InAlSb2 in No. 115 (-2.25% biaxial strain in the (001) plane, other dimensions held) was studied in GGA-PBEsol, where its energy relative to the unstrained cell equals 12.89 meV/atom and its mean in-plane stress, positive in tension equals -2.765 GPa. Within rigid-ion Morse (force field), Fe2TiO5 in Cmc21 (-3% uniaxial strain along [100]) is found to have an energy relative to the unstrained cell of 7.724 meV/atom and a uniaxial stress, positive in tension of -7.514 GPa. Within GGA-PBE, GeSi2O6 in No. 5 (+0.5% biaxial strain in the (001) plane) is found to have an energy relative to the unstrained cell of 0.013 meV/atom and a mean in-plane stress, positive in tension of 0.379 GPa. Within PET-OMAD-S (machine-learned potential), Li4NiPdAs4 in No. 12 (+1% biaxial strain in the (001) plane) is found to have an energy relative to the unstrained cell of 1.323 meV/atom and a mean in-plane stress, positive in tension of 1.218 GPa. Within PET-OMat-S (machine-learned potential), HfO2 in Pca21 (+1.6% uniaxial strain along [100]) is found to have an energy relative to the unstrained cell of 2.486 meV/atom and a uniaxial stress, positive in tension of 4.274 GPa. Within EAM (force field), TiW4 in C2/m (-1.5% uniaxial strain along [010]) is found to have an energy relative to the unstrained cell of 3.934 meV/atom and a uniaxial stress, positive in tension of -5.140 GPa. Within PET-OMat-S (machine-learned potential), Rb3NaMg4F12 in No. 229 (+1.5% biaxial strain in the (111) plane) is found to have an energy relative to the unstrained cell of 2.536 meV/atom and a mean in-plane stress, positive in tension of 1.948 GPa. Within MACE-MPA-0 (machine-learned potential), ZrTi4N5 in No. 87 (-4.5% uniaxial strain along [100]) is found to have an energy relative to the unstrained cell of 29.21 meV/atom and a uniaxial stress, positive in tension of -21.25 GPa. CdMg3S3Te in P3m1 (+1% biaxial strain in the (0001) plane) was studied in PET-MAD-S 1.6+D3(BJ) (machine-learned potential), where its energy relative to the unstrained cell equals 1.314 meV/atom and its mean in-plane stress, positive in tension equals 0.832 GPa. Within PET-OMAD-S+D3(BJ) (machine-learned potential), CaZn2P2 in No. 164 (-0.75% biaxial strain in the (11-20) plane) is found to have an energy relative to the unstrained cell of 1.046 meV/atom and a mean in-plane stress, positive in tension of -1.279 GPa. Mg2Zn4SSe5 in No. 156 (+0.8% biaxial strain in the (0001) plane) was studied in PW91, where its energy relative to the unstrained cell equals 0.858 meV/atom and its mean in-plane stress, positive in tension equals 0.814 GPa. AgLiS in No. 63 (+1% biaxial strain in the (010) plane) was studied in DFT-LDA, where its energy relative to the unstrained cell equals 0.378 meV/atom and its mean in-plane stress, positive in tension equals 0.449 GPa. paraelectric LiNbO3 (-1.5% biaxial strain in the (0001) plane) was studied in DFT-LDA, where its energy relative to the unstrained cell equals 4.903 meV/atom and its mean in-plane stress, positive in tension equals -4.822 GPa. Within PET-MAD-S 1.6+D3(BJ) (machine-learned potential), W3MoS8 in No. 44 (-4.5% uniaxial strain along [100]) is found to have an energy relative to the unstrained cell of 29.42 meV/atom and a uniaxial stress, positive in tension of -11.89 GPa. Within MACE-MPA-0 (machine-learned potential), rock-salt RbH (-3% biaxial strain in the (001) plane, other dimensions held) is found to have an energy relative to the unstrained cell of 7.581 meV/atom and a mean in-plane stress, positive in tension of -1.671 GPa. tetragonal LiH2N (-4.5% biaxial strain in the (110) plane, other dimensions held) was studied in PET-MAD-S 1.6 (machine-learned potential), where its energy relative to the unstrained cell equals 7.927 meV/atom and its mean in-plane stress, positive in tension equals -4.043 GPa. Within PET-OMat-S (machine-learned potential), Ge5C3 in No. 215 (-1% uniaxial strain along [001]) is found to have an energy relative to the unstrained cell of 0.708 meV/atom and a uniaxial stress, positive in tension of -1.627 GPa. Within GFN1-xTB (tight binding), NaCl-type GaN (-4.5% biaxial strain in the (001) plane, other dimensions held) is found to have an energy relative to the unstrained cell of 44.98 meV/atom and a mean in-plane stress, positive in tension of -16.45 GPa. Within EAM (force field), AgCuAl in C2/m (-1.5% biaxial strain in the (001) plane) (remark: doubtful: it relaxed to a cell whose proportions differ from the given one's by over 8%) is found to have an energy relative to the unstrained cell of 3.194 meV/atom and a mean in-plane stress, positive in tension of -2.207 GPa. Within GFN1-xTB (tight binding), Ti9Nb in No. 187 (+3% uniaxial strain along [0001]) is found to have an energy relative to the unstrained cell of 9.402 meV/atom and a uniaxial stress, positive in tension of 5.282 GPa. Within PET-OMat-S (machine-learned potential), Mg3ScGaO6 in R3m (+0.75% shear strain between [1-100] and [0001]) is found to have an energy relative to the unstrained cell of 0.137 meV/atom and a shear stress of 0.469 GPa. Si2GeSn in No. 156 (-0.75% uniaxial strain along [1-100]) was studied in PET-OMAD-S (machine-learned potential), where its energy relative to the unstrained cell equals 0.332 meV/atom and its uniaxial stress, positive in tension equals -0.632 GPa. Hf2NbTiO8 in No. 111 (+1.5% biaxial strain in the (001) plane, other dimensions held) was studied in GGA-PBEsol (remark: doubtful: the cells may be in different spin or electronic states, so their differences needn't come from the stated change), where its energy relative to the unstrained cell equals 6.633 meV/atom and its mean in-plane stress, positive in tension equals 7.430 GPa. Within PET-OMat-S (machine-learned potential), Zn2SSe in P3m1 (+3% biaxial strain in the (11-20) plane, other dimensions held) is found to have an energy relative to the unstrained cell of 16.71 meV/atom and a mean in-plane stress, positive in tension of 3.831 GPa. Within PET-OMAD-S+D3(BJ) (machine-learned potential), a sheet of Hf3S4Se2 (-1.5% biaxial strain in its plane) is found to have an energy relative to the unstrained cell of 4.424 meV/atom and a mean in-plane stress, positive in tension of -1.293 N/m. Within rVV10, GeBi2Te4 in No. 160 (+1.5% biaxial strain in the (0001) plane) is found to have an energy relative to the unstrained cell of 2.910 meV/atom and a mean in-plane stress, positive in tension of 0.893 GPa. Within GFN1-xTB (tight binding), Mo4SSe7 in P3m1 (-3.6% biaxial strain in the (0001) plane, other dimensions held) (remark: doubtful: it relaxed to a cell whose proportions differ from the given one's by over 8%) is found to have an energy relative to the unstrained cell of 27.23 meV/atom and a mean in-plane stress, positive in tension of -6.501 GPa. Within PET-OMAD-S (machine-learned potential), PbNbO3 in Pm-3m (-1.2% biaxial strain in the (001) plane) is found to have an energy relative to the unstrained cell of 4.475 meV/atom and a mean in-plane stress, positive in tension of -4.628 GPa. Within rigid-ion Morse (force field), ferroelectric orthorhombic ZrO2 (+2% biaxial strain in the (100) plane) is found to have an energy relative to the unstrained cell of 14.87 meV/atom and a mean in-plane stress, positive in tension of 10.20 GPa. Within SevenNet-l3i5 (machine-learned potential), InGaAl4P6 in No. 21 (+0.75% uniaxial strain along [010]) is found to have an energy relative to the unstrained cell of 0.267 meV/atom and a uniaxial stress, positive in tension of 0.527 GPa. Zn8S2Se3Te3 in Pm (-4.5% biaxial strain in the (001) plane, other dimensions held) was studied in CHGNet 0.3.0+D3(BJ) (machine-learned potential), where its energy relative to the unstrained cell equals 37.82 meV/atom and its mean in-plane stress, positive in tension equals -6.107 GPa. Na2Ti2Sb2O in No. 139 (-2.4% biaxial strain in the (001) plane) was studied in MACE-MPA-0 (machine-learned potential), where its energy relative to the unstrained cell equals 12.53 meV/atom and its mean in-plane stress, positive in tension equals -4.289 GPa.